Calculated properties

Q: What does a mean-field microkinetic model on optB88-vdW//rev-vdW-DF2 (worse than guessing on published processes) give for thermal ALD of CuAl2 on Al/Cu-terminated θ-CuAl2(101) from Cu(hfac)(vtms), then Al(CH3)2Cl, then H2 (doses: 10 Pa for 2 s then 100 Pa for 10 s then 100 Pa for 10 s, with 5 s purges, hfac: hexafluoroacetylacetonate, vtms: vinyltrimethylsilane, SiC5H12) (remark: this model missed its lab check; the precursor already loosens a ligand as it lands; the model has no sink for the precursor's carbon, so any that stays limits growth; some by-products' volatility is assumed; saturation is unsure, as dense layers rebuild the surface; no growth of CuAl2, with solid C favoured; that may be false, as this functional puts deposition too far uphill; not yet steady)?
A: The net GPC (Al, 200 °C) is -0.036 atoms/nm² and the net GPC (Cu, 200 °C) is -0.014 atoms/nm².

Q: What does ωB97X-D3(BJ) give for SiH₂(OCH₃)₂ + AlH₃ → SiH₃OCH₃ + AlH₂(CH₃O) (gas-phase ligand exchange)?
A: The length of the newly formed Si–H bond in the first product is 1.48 angstrom, the Mayer bond order between the newly bonded Si and H atoms in the first product is 0.96, the Hirshfeld charge of Si in the first product is 0.38 e, the Al-O distance (new bond, second product) is 1.69 angstrom, the MBO(Al–O) for the new bond in the second product is 1.17 and the Hirshfeld atomic charge of Al in the second reaction product is 0.56 e.

Task: estimate the RPBE result for Ga diffusion in bulk hcp Ru (remark: the same calculation in r2SCAN missed its lab check).
Answer: energy of substitutional Ga above the most favourable Ga configuration there 0.00 eV and relative energy of the substitutional Ga–vacancy pair on Ru sites, referenced to the most stable Ga state there 2.34 eV

Task: estimate the RPBE at r2SCAN's lattice result for Ca on La's site next to Si on Al's site in rhombohedral LaAlO3 (space group R-3c) (charge 0, C1 symmetry, atom: the defect's Si, with 6 O as neighbours).
Answer: Einstein wavenumber ν̃_E in the stiffest direction with the remaining atoms held fixed 482 cm-1

Task: estimate the RPBE result for near-interface trivalent silicon (two Si back bonds, one O back bond), Al₂O₃ on Si(001) (0.6 Å into the Si from interface 2, the lower (001) face of Si against Al2O3, total charge 0, reaction: Si-H → H in one of that atom's back bonds) (remark: one path at one site in one model; the same calculation in HSE06 missed its lab check).
Answer: barrier for the forward reaction 1.91 eV, reverse barrier 0.06 eV and EFS − EIS 1.85 eV

Q: What does hybrid DFT (HSE06) give for N on O's site next to N on O's site in MgO (space group Fm-3m) (charge +2, spin 1, about D2h symmetry) (remark: such values missed their lab check; not corrected for spin contamination; values under 150 MHz may be the supercell's)?
A: The DSS is 23996 MHz and the magnitude of the zero-field splitting parameter E (spin-spin contribution only) is 42 MHz.

Q: What does r2SCAN+rVV10 give for the reaction Zr(OCH3)3* + CH3OH(g) → Zr(OCH3)4* + H* (on O) at a top Zr atom (originally bonded to 6 O) on pristine monoclinic ZrO₂(1̄11) (cell area 1.33 nm²) (remark: not checked against measurements; a state may be metastable)?
A: The ligand uptake energy (negative = exothermic) is -0.88 eV.

Q: What does DFT (LDA) give for a bilayer of PtSSe (Se-Pt-S from the bottom) on PtSSe (S-Pt-Se from the bottom) in AbC AbC stacking (sites lettered from the bottom, anions in capitals) (remark: not checked against measurements)?
A: The VB edge position relative to E_vac on the upper side is -5.811 eV and the E_CBM w.r.t. the vacuum above the top surface is -5.261 eV.